r2SCAN meta-GGA gives monoclinic AlYBa2O5 (P21/c) a compression modulus of 85 GPa.